{"formula": "C9H8AgN5O3S2", "sg": "P2_1", "xc": "r2SCAN+rVV10", "average Bader volume per Ag atom [Å³]": 19.9, "average Bader volume per C atom [Å³]": 9.1, "average Bader volume per O atom [Å³]": 15.7, "average Bader volume per N atom [Å³]": 12.2, "average Bader volume per H atom [Å³]": 5.6, "average Bader volume per S atom [Å³]": 21.2}
{"formula": "C30H18N4O6", "sg": "P1", "xc": "r2SCAN+rVV10", "average Bader volume per C atom [Å³]": 10.3, "average Bader volume per H atom [Å³]": 6.3, "average Bader volume per O atom [Å³]": 15.8, "average Bader volume per N atom [Å³]": 11.2}